Calculated properties

surface reaction CHNH* → CNH* + H* on aluminum-terminated D023-ZrAl$_3$(110) by RPBE//rev-vdW-DF2 (remark: not checked against measurements) -> reaction energy (each species adsorbed separately) 0.89 eV
Zn4SeS3 [P-43m], Sn on S's site, an ordered alloy by DFT (r2SCAN) -> Bader charge of the Sn atom (defect charge +4) 1.04 e, Bader charge of the Sn atom (defect charge +2) 0.34 e, Bader charge of the Sn atom (defect charge 0) -0.13 e, Bader charge of the Sn atom (defect charge -1) -0.27 e, Bader charge of the Sn atom (defect charge -2) -0.35 e
gaseous ReH, name: rhenium monohydride by G0W0@ωB97X-D3(BJ)//ωB97X-D3(BJ) (remark: not checked against measurements) -> binding energy of occupied level 1 (counted from the highest, with levels of like energy grouped) 6.8 eV, binding energy of occupied level 2 (counted from the highest, with levels of like energy grouped) 9.0 eV, binding energy of occupied level 3 (counted from the highest, with levels of like energy grouped) 9.6 eV, binding energy of occupied level 4 (counted from the highest, with levels of like energy grouped) 9.9 eV, binding energy of occupied level 5 (counted from the highest, with levels of like energy grouped) 12.1 eV, binding energy of occupied level 6 (counted from the highest, with levels of like energy grouped) 12.7 eV
cuprite (copper(I) oxide), H in an interstitial position adjacent to Cl at the O position, charge -2, atom: Cl with 5 Cu at 2.24 to 2.67 Å and 1 O at 2.82 Å, part of the defect by PBEsol ΔSCF on r²SCAN geometries (remark: such values missed their lab check, which had only other elements) -> core-level Cl 2p binding-energy shift (relative to Cl on O's site at charge +1) -4.34 eV
Aurivillius-phase strontium bismuth tantalate [Cmc2$_1$, No. 36], Gd at the Sr position, each chemical potential set to the energy per atom of the pure element by rev-vdW-DF2 with HSE06 band edges (remark: the guest's 4f shell is frozen; not checked against measurements) -> formation energy with Fermi level in mid gap -1.91 eV, most stable charge with Fermi level in mid gap 1 e
m-hafnia, As at the O position, O_3c site, defect charge +5, As relaxed to an interstitial-like position next to the vacated site, without scattering by free carriers, averaged over x, y and z by r²SCAN + T-matrix and Boltzmann transport (remark: this method missed its lab check on dopants that give free carriers; the defect's scattering is probably a little low; the host's anharmonic force constants fit less well than usual) -> lattice thermal conductivity at 300 K (1e17 defects/cm³) 13.0 W/(m K), lattice thermal conductivity at 300 K (1e18 defects/cm³) 12.9 W/(m K), lattice thermal conductivity at 300 K (1e19 defects/cm³) 12.1 W/(m K), lattice thermal conductivity at 300 K (1e20 defects/cm³) 8.40 W/(m K), lattice thermal conductivity at 300 K (1e21 defects/cm³) 3.79 W/(m K)
SiCl$_2$ adsorbed on Si-terminated Mo$_3$Si(110) precovered with 11.8 O per nm², supercell area of 1.35 nm² by r²SCAN+rVV10//rev-vdW-DF2 (remark: the same calculation in rev-vdW-DF2 missed its lab check on clean surfaces; the surface itself rearranges; the layer rearranges into a higher form than its reference, and a lower one may exist; the layer has a lower arrangement that the search missed) -> adsorption energy (negative if bound) -2.32 eV, change in adsorption energy from the clean surface (positive if weaker) 0.36 eV
cobalt at the coherent heterophase boundary joining the (111) plane of iridium to the (0001) plane of ruthenium, Ir site, d = 3.3 Å from interface, 0.77 nm²/solute atom, surface cells 1:1, twist θ = 0°, ε(Ru) = 0.5% and 0.5% by DFT (r2SCAN) (remark: not checked against measurements; an idealized interface, with no sites tried inside the Ru) -> segregation energy from a substitutional site in bulk Ir (negative if bound) 0.03 eV
clean tantalum (110) surface, ordered monolayer of the thiol C11H24S (R-SH → RS* + ½ H2, R = undecyl), grafting density 5.21 molecules/nm², 2 per simulation cell by optB88-vdW on rev-vdW-DF2 geometries (remark: not checked against measurements; noisy by about 0.05 eV) -> work function of the uncoated surface 4.99 eV
amorphous In-Ga-Zn oxide (In:Ga:Zn = 2:3:1), O atom (bonded to 2 In and 1 Zn; 2.89 Å from the defect) at an O vacancy holding one H (charge +1; as H on metal; the missing O was bonded to 2 Ga and 1 Zn; nearest metals Ga at 1.7 Å, Zn at 2.2 Å, Ga at 2.2 Å, Zn at 2.8 Å and Ga at 3.2 Å) by DFT (r2SCAN) (remark: not checked against measurements; a learned potential made the glass; includes a lasting rearrangement of the glass; without the cell's charged background, about 0.2 eV higher per unit of positive charge; with the core hole its sign may differ) -> initial-state O 1s binding-energy shift (relative to its element's mean in the defect-free film) -0.37 eV, initial-state O 1s binding-energy shift (relative to the same atom without the defect) 0.20 eV
α-aluminum oxide, Pt at the Al position, charge -2, spin 1/2, about C1 symmetry, nucleus: O with 4 Al at 1.86 to 2.01 Å, 2.9 Å from the atom with the most spin by PBEsol on HSE06 geometries (remark: this charge is never the stable one) -> isotropic ¹⁷O hyperfine coupling a -19.9 MHz, axial ¹⁷O hyperfine coupling b (A∥ = a + 2b) -3.58 MHz, quadrupole coupling eQVzz/h of ¹⁷O 2.21 MHz, net spin on the atom (in its Voronoi cell) 0.032 electrons
hydroxylated wurtzite ZnO(0001) (5.6 bridging OH nm⁻²), reaction O-InEt2* + H2O → O-InEt(OH)* + C2H6 (co-reactant's ligand exchange; following O-H* + InEt3 → O-InEt2* + C2H6; the grafted In is bonded to one O and one OH of the surface), 1.08 nm² supercell by r²SCAN+rVV10 (remark: this method missed its lab check on barriers; a higher saddle may lie on the way; the barrier may be largely the molecule's release from another site; the polar slab has an unscreened field; the saddle covers only a later part of the step) -> activation barrier (from the adsorbed state) 1.52 eV, transition-state energy (relative to the separated reactants) 0.09 eV
amorphous InGaZnO4, O atom (bonded to 3 Ga; 2.99 Å from the defect) at an O vacancy with one H 4.2 Å away (charge -1; as H on metal; the missing O was bonded to 2 In, 1 Ga and 1 Zn; the metals nearest to the vacant site are In at 1.6 Å, In at 2.0 Å, Zn at 2.2 Å, Ga at 3.3 Å and Ga at 3.4 Å) by HSE06 on r²SCAN geometries (remark: such values missed their lab check; a learned potential made the glass; metals trap two of the electrons, and in HSE06 such forms are almost never as stable as charge +1) -> quadrupole coupling C_Q of ¹⁷O 5.99 MHz
zircon-type hafnium silicate, Si-on-Hf antisite adjacent to Al at the Si position, charge -2, spin 1/2, about C1 symmetry, nucleus: Hf with 8 O at 2.07 to 2.25 Å, 3.15 Å from the atom with the most spin by hybrid DFT (HSE06) (remark: the isotropic part lacks core polarization) -> principal ¹⁷⁷Hf hyperfine value (smallest in size) 4.37 MHz, principal ¹⁷⁷Hf hyperfine value (middle in size) 4.73 MHz, principal ¹⁷⁷Hf hyperfine value (largest in size) 5.44 MHz
amorphous In-Ga-Zn oxide (In:Ga:Zn = 2:1:1), O atom (bonded to 2 In and 1 Zn; 3.92 Å from the defect) at an O vacancy with one H 2.9 Å away (charge -1; as H on metal; the missing O was bonded to 2 In, 1 Ga and 1 Zn; the metals nearest to the vacant site are Ga at 1.6 Å, In at 1.9 Å, Zn at 2.3 Å, In at 2.3 Å and Zn at 3.0 Å) by HSE06 on r²SCAN geometries (remark: such values missed their lab check; a learned potential made the glass; it may ionize in a larger cell; metals trap two of the electrons, and in HSE06 such forms are almost never as stable as charge +1) -> quadrupole coupling C_Q of ¹⁷O 5.52 MHz
4H-silicon carbide, Ga at the Si position adjacent to a C-on-Si antisite, 4H, Q = -1, Si–C bonds of 1.89–1.90 Å (4 bonds) at one Si site and 1.88–1.89 Å (4 bonds) at the other by DFT (r2SCAN) (remark: such values missed their lab check) -> initial-state C 1s binding-energy shift from the perfect crystal (one atom 1.0 Å from the defect's centre) -0.06 eV, initial-state C 1s binding-energy shift from the perfect crystal (one atom 1.5 Å from the defect's centre) 3.11 eV, initial-state C 1s binding-energy shift from the perfect crystal (one atom 2.2 Å from the defect's centre) -1.01 eV, initial-state C 1s binding-energy shift from the perfect crystal (mean over 2 atoms 2.3 Å from the defect's centre) 0.42 eV, initial-state Si 2p binding-energy shift from the perfect crystal (mean over 4 atoms 2.6 Å from the defect's centre) -0.48 eV, initial-state C 1s binding-energy shift from the perfect crystal (mean over 2 atoms 3.1 Å from the defect's centre, the lower in value of 2 sorts there) -0.88 eV
the reaction SiH2Cl2* → SiH2Cl* + Cl* on Si-terminated MnP-type RhSi(011) (axes b < a < c) precovered with 12.6 Si per nm², 1.58 nm² cell by harmonic transition-state theory on rev-vdW-DF2 (remark: this method missed its lab check on clean surfaces' barriers; the search may have missed a lower arrangement of the layer) -> log10 of the forward rate constant in s⁻¹ (200 °C) 6.3, log10 of the forward rate constant in s⁻¹ (300 °C) 7.3, log10 of the forward rate constant in s⁻¹ (400 °C) 8.1, log10 of the reaction probability per collision from the gas (300 °C) -5.0
Al(N(CH$_3$)$_2$)2F(ad) → Al(N(CH$_3$)$_2$)2(ad) + F(ad) on Ni$_2$Al$_3$(10$\bar{1}$1) (Al-terminated) by RPBE//rev-vdW-DF2 (remark: this method puts whole depositions too far uphill) -> reaction energy (each species adsorbed separately) 0.46 eV
amorphous Ga2O3, O atom (bonded to 3 Ga; 3.32 Å from the defect) at an O vacancy holding two H (charge 0; as two H on metals; the missing O was bonded to 3 Ga; nearest metals Ga at 1.8 Å, Ga at 1.9 Å, Ga at 2.0 Å, Ga at 2.8 Å and Ga at 3.2 Å) by DFT (r2SCAN) (remark: not checked against measurements; a learned potential made the glass; with the core hole its sign may differ) -> initial-state O 1s binding-energy shift (relative to its element's mean in the defect-free film) -0.31 eV, initial-state O 1s binding-energy shift (relative to the same atom without the defect) 0.01 eV
a-HfO$_2$-coated MoS$_2$ monolayer, O vacancy (charge 0; 1.1 Å into the amorphous HfO2 from the interface; nearest its centre are S at 0.6 Å, Hf at 2.0 Å and Hf at 2.3 Å) in a stack by PBEsol on HSE06+D3(BJ) geometries (remark: atoms' shifts narrowly missed their lab check; one small model of the interface; includes a wider rearrangement of the stack; atoms move off their sites) -> initial-state S 2p binding-energy shift caused by the defect (one atom 0.6 Å from the defect's centre) -2.47 eV, initial-state Hf 4f binding-energy shift caused by the defect (one atom 2.0 Å from the defect's centre) 0.29 eV, initial-state Hf 4f binding-energy shift caused by the defect (one atom 2.3 Å from the defect's centre) 0.24 eV, initial-state O 1s binding-energy shift caused by the defect (one atom 2.6 Å from the defect's centre) 0.05 eV, initial-state O 1s binding-energy shift caused by the defect (one atom 2.8 Å from the defect's centre) 0.20 eV, initial-state Hf 4f binding-energy shift caused by the defect (one atom 2.8 Å from the defect's centre) 0.06 eV
formation of [Ge(C$_6$H$_4$NO$_2$)(OH)$_3$(H$_2$O)] from [Ge(OH)$_4$] and C$_6$H$_5$NO$_2$ in aqueous solution, ligand, in any protonation state: picolinate by ωB97M-V/SMD//B3LYP-D4 with 12 explicit outer waters (remark: not checked against measurements, and ωB97M-V/SMD's mean absolute error on binding constants is 2.5 log units) -> log10 of the equilibrium constant at 25 °C 4.0, standard Gibbs energy of reaction at 25 °C -22.6 kJ/mol
bond-breaking step MoOCl$_4$* → MoCl$_4$* + O* on silicon-precovered molybdenum (321), 5.4 Si nm⁻², supercell area of 1.11 nm² by harmonic transition-state theory on optB88-vdW//rev-vdW-DF2 (remark: the same calculation in rev-vdW-DF2 missed its lab check on clean surfaces' barriers; it may split as it lands; the barrier may be too high, as the path starts above the reactants' lowest state; may be too fast, as any rise to the separated fragments isn't counted; further bonds break past the saddle) -> log10 of the forward rate constant in s⁻¹ (200 °C) 7.2, log10 of the forward rate constant in s⁻¹ (300 °C) 8.2, log10 of the forward rate constant in s⁻¹ (400 °C) 8.9
AlN(0001) slab with a mixed top termination of 75% Al–OH and 25% Al–H$_2$O, O atom (in a molecule with no bond to the surface; bonded to 3 H; donating 3 H bonds to O) of intact adsorbed H2O, surface coverage 1.00 nm⁻² by PBEsol ΔSCF on r²SCAN+rVV10 geometries (remark: not checked against measurements; the slab has an unscreened polarization field; the surface is metastable, as it has a lower form) -> core-level O 1s binding-energy shift (relative to O bonded to 2 H in gaseous H2O) -1.88 eV
hydroxylated α-cristobalite SiO$_2$(101) (single silanols, 4.9 OH/nm²), O atom (in C10H24N3O3W; bonded to O and C) of the adsorbed product of the step O-W(NtBu)2(NMe2)* + O3 → O-W(NtBu)2(NMeCH2-OOOH)* (earlier: W(NtBu)2(NMe2)2 binds at O-H and loses NMe2 as HNMe2), surface coverage 0.61 nm⁻² by PBEsol ΔSCF on r²SCAN+rVV10 geometries (remark: its lab check passed, but had no case like this; the product may have lower forms; less sure, as electrons probably drifted into a level that the hole pulls down) -> core-level O 1s binding energy (from the vacuum level of the adsorbate-free surface, calibrated to one measured line) 539.39 eV, core-level O 1s binding-energy shift (relative to the substrate's own line) 1.45 eV